- cesium iridium oxide (Cs4IrO4) [C2/m, #12], temperature: 300, mass of: Ir, mass: 40.0: Boltzmann equation in the hybrid HSE06, with Ir's mass set to 40 (remark: without scattering by spins) HSE06 Boltzmann-transport mean phonon thermal conductivity at 300 K with mass substitution on one element 0.73 W/m·K, κL along the highest-κL direction with one element's mass modified (BTE, HSE06, 300 K) 0.89 W/m·K, lattice thermal conductivity along the least conductive direction at 300 K (BTE, HSE06, atomic mass of one element changed) 0.45 W/m·K, κph along the most conductive direction divided by κph along the least conductive at 300 K (Peierls–Boltzmann equation, HSE06, one element's mass artificially changed) 1.96, average κL without isotope scattering at 300 K (HSE06 BTE, one element's mass modified) 0.73 W/m·K, a-axis lattice thermal conductivity at 300 K (BTE, HSE06, atomic mass of one element modified) 0.56 W/m·K
- orthorhombic GeMgN2, temperature: 300, mass of: Ge, mass: 118.7: Boltzmann equation in the hybrid HSE06, with Ge's mass set to 118.7 HSE06 Boltzmann-transport mean phonon thermal conductivity at 300 K with mass substitution on one element 58.46 W/m·K, κL along the highest-κL direction with one element's mass modified (BTE, HSE06, 300 K) 61.21 W/m·K, lattice thermal conductivity along the least conductive direction at 300 K (BTE, HSE06, atomic mass of one element changed) 55.89 W/m·K, κph along the most conductive direction divided by κph along the least conductive at 300 K (Peierls–Boltzmann equation, HSE06, one element's mass artificially changed) 1.10, average κL without isotope scattering at 300 K (HSE06 BTE, one element's mass modified) 65.90 W/m·K, HSE06-BTE average phonon linewidth normalized by frequency at 300 K with mass substitution on one element 0.41 %
- gallium aluminum antimonide (GaAlSb2) [P-4m2, #115], temperature: 300, grain: 20, mass of: Sb, mass: 74.9: Boltzmann equation in the hybrid HSE06, with Sb's mass set to 74.9 HSE06 Boltzmann-transport mean phonon thermal conductivity at 300 K with mass substitution on one element 30.67 W/m·K, κL along the highest-κL direction with one element's mass modified (BTE, HSE06, 300 K) 31.88 W/m·K, lattice thermal conductivity along the least conductive direction at 300 K (BTE, HSE06, atomic mass of one element changed) 28.25 W/m·K, κph along the most conductive direction divided by κph along the least conductive at 300 K (Peierls–Boltzmann equation, HSE06, one element's mass artificially changed) 1.13, average κL without isotope scattering at 300 K (HSE06 BTE, one element's mass modified) 31.31 W/m·K, HSE06-BTE average phonon linewidth normalized by frequency at 300 K with mass substitution on one element 0.43 %
- B4 MgSe, temperature: 300, mass of: Se, mass: 127.6: Boltzmann equation in the hybrid HSE06, with Se's mass set to 127.6 HSE06 Boltzmann-transport mean phonon thermal conductivity at 300 K with mass substitution on one element 21.73 W/m·K, κL along the highest-κL direction with one element's mass modified (BTE, HSE06, 300 K) 24.88 W/m·K, lattice thermal conductivity along the least conductive direction at 300 K (BTE, HSE06, atomic mass of one element changed) 20.15 W/m·K, κph along the most conductive direction divided by κph along the least conductive at 300 K (Peierls–Boltzmann equation, HSE06, one element's mass artificially changed) 1.23, average κL without isotope scattering at 300 K (HSE06 BTE, one element's mass modified) 24.22 W/m·K, HSE06-BTE average phonon linewidth normalized by frequency at 300 K with mass substitution on one element 0.82 %
- GeMgNa2O4 [Pc, #7], temperature: 300, mass of: Ge, mass: 164.6: Boltzmann equation in the hybrid HSE06, with Ge's mass set to 164.6 HSE06 Boltzmann-transport mean phonon thermal conductivity at 300 K with mass substitution on one element 7.04 W/m·K, κL along the highest-κL direction with one element's mass modified (BTE, HSE06, 300 K) 7.89 W/m·K, lattice thermal conductivity along the least conductive direction at 300 K (BTE, HSE06, atomic mass of one element changed) 6.09 W/m·K, κph along the most conductive direction divided by κph along the least conductive at 300 K (Peierls–Boltzmann equation, HSE06, one element's mass artificially changed) 1.30, average κL without isotope scattering at 300 K (HSE06 BTE, one element's mass modified) 7.17 W/m·K, HSE06-BTE average phonon linewidth normalized by frequency at 300 K with mass substitution on one element 2.00 %
- MnGa2S4 [I-4], temperature: 300, mass of: S, mass: 79.0: Boltzmann equation in the hybrid HSE06, with S's mass set to 79 (remark: without scattering by spins) HSE06 Boltzmann-transport mean phonon thermal conductivity at 300 K with mass substitution on one element 8.17 W/m·K, κL along the highest-κL direction with one element's mass modified (BTE, HSE06, 300 K) 10.13 W/m·K, lattice thermal conductivity along the least conductive direction at 300 K (BTE, HSE06, atomic mass of one element changed) 7.19 W/m·K, κph along the most conductive direction divided by κph along the least conductive at 300 K (Peierls–Boltzmann equation, HSE06, one element's mass artificially changed) 1.41, average κL without isotope scattering at 300 K (HSE06 BTE, one element's mass modified) 8.25 W/m·K, a-axis lattice thermal conductivity at 300 K (BTE, HSE06, atomic mass of one element modified) 7.19 W/m·K
- Ba3Sn2 intermetallic [P4/mbm, #127], temperature: 300, mass of: Sn, mass: 28.0: Boltzmann equation in the hybrid HSE06, with Sn's mass set to 28 (remark: without scattering by electrons; metallic, and in good metals electrons carry most of the heat; the lattice part leaves out scattering by electrons, so may be too high) HSE06 Boltzmann-transport mean phonon thermal conductivity at 300 K with mass substitution on one element 1.58 W/m·K, κL along the highest-κL direction with one element's mass modified (BTE, HSE06, 300 K) 1.62 W/m·K, lattice thermal conductivity along the least conductive direction at 300 K (BTE, HSE06, atomic mass of one element changed) 1.56 W/m·K, κph along the most conductive direction divided by κph along the least conductive at 300 K (Peierls–Boltzmann equation, HSE06, one element's mass artificially changed) 1.04, average κL without isotope scattering at 300 K (HSE06 BTE, one element's mass modified) 1.60 W/m·K, a-axis lattice thermal conductivity at 300 K (BTE, HSE06, atomic mass of one element modified) 1.56 W/m·K
- chalcopyrite AgAlSe2, temperature: 300, mass of: Ag, mass: 6.9: Boltzmann equation in the hybrid HSE06, with Ag's mass set to 6.9 HSE06 Boltzmann-transport mean phonon thermal conductivity at 300 K with mass substitution on one element 4.15 W/m·K, κL along the highest-κL direction with one element's mass modified (BTE, HSE06, 300 K) 4.23 W/m·K, lattice thermal conductivity along the least conductive direction at 300 K (BTE, HSE06, atomic mass of one element changed) 4.01 W/m·K, κph along the most conductive direction divided by κph along the least conductive at 300 K (Peierls–Boltzmann equation, HSE06, one element's mass artificially changed) 1.05, average κL without isotope scattering at 300 K (HSE06 BTE, one element's mass modified) 4.24 W/m·K, HSE06-BTE average phonon linewidth normalized by frequency at 300 K with mass substitution on one element 4.66 %
- OsAl3 intermetallic [P4_2/mnm, #136], temperature: 300, mass of: Os, mass: 55.8: Boltzmann equation in the hybrid HSE06, with Os's mass set to 55.8 HSE06 Boltzmann-transport mean phonon thermal conductivity at 300 K with mass substitution on one element 11.40 W/m·K, κL along the highest-κL direction with one element's mass modified (BTE, HSE06, 300 K) 12.11 W/m·K, lattice thermal conductivity along the least conductive direction at 300 K (BTE, HSE06, atomic mass of one element changed) 9.98 W/m·K, κph along the most conductive direction divided by κph along the least conductive at 300 K (Peierls–Boltzmann equation, HSE06, one element's mass artificially changed) 1.21, average κL without isotope scattering at 300 K (HSE06 BTE, one element's mass modified) 11.42 W/m·K, HSE06-BTE average phonon linewidth normalized by frequency at 300 K with mass substitution on one element 0.97 %
- Ba2Cu2ThS5 [C2/m], temperature: 300, grain: 50, mass of: Th, mass: 45.0: Boltzmann equation in the hybrid HSE06, with Th's mass set to 45 HSE06 Boltzmann-transport mean phonon thermal conductivity at 300 K with mass substitution on one element 1.66 W/m·K, κL along the highest-κL direction with one element's mass modified (BTE, HSE06, 300 K) 2.34 W/m·K, lattice thermal conductivity along the least conductive direction at 300 K (BTE, HSE06, atomic mass of one element changed) 1.24 W/m·K, κph along the most conductive direction divided by κph along the least conductive at 300 K (Peierls–Boltzmann equation, HSE06, one element's mass artificially changed) 1.90, average κL without isotope scattering at 300 K (HSE06 BTE, one element's mass modified) 1.67 W/m·K, HSE06-BTE average phonon linewidth normalized by frequency at 300 K with mass substitution on one element 4.22 %
- BaGa2Se6Si [P1, #1], temperature: 300, mass of: Ba, mass: 24.0: Boltzmann equation in the hybrid HSE06, with Ba's mass set to 24 HSE06 Boltzmann-transport mean phonon thermal conductivity at 300 K with mass substitution on one element 0.89 W/m·K, κL along the highest-κL direction with one element's mass modified (BTE, HSE06, 300 K) 0.93 W/m·K, lattice thermal conductivity along the least conductive direction at 300 K (BTE, HSE06, atomic mass of one element changed) 0.81 W/m·K, κph along the most conductive direction divided by κph along the least conductive at 300 K (Peierls–Boltzmann equation, HSE06, one element's mass artificially changed) 1.15, average κL without isotope scattering at 300 K (HSE06 BTE, one element's mass modified) 0.91 W/m·K, HSE06-BTE average phonon linewidth normalized by frequency at 300 K with mass substitution on one element 3.00 %
- AsBe2P3Si2 [C2, #5], temperature: 300, mass of: As, mass: 31.0: Boltzmann equation in the hybrid HSE06, with As's mass set to 31 HSE06 Boltzmann-transport mean phonon thermal conductivity at 300 K with mass substitution on one element 122.54 W/m·K, κL along the highest-κL direction with one element's mass modified (BTE, HSE06, 300 K) 128.25 W/m·K, lattice thermal conductivity along the least conductive direction at 300 K (BTE, HSE06, atomic mass of one element changed) 117.70 W/m·K, κph along the most conductive direction divided by κph along the least conductive at 300 K (Peierls–Boltzmann equation, HSE06, one element's mass artificially changed) 1.09, average κL without isotope scattering at 300 K (HSE06 BTE, one element's mass modified) 124.74 W/m·K, HSE06-BTE average phonon linewidth normalized by frequency at 300 K with mass substitution on one element 0.20 %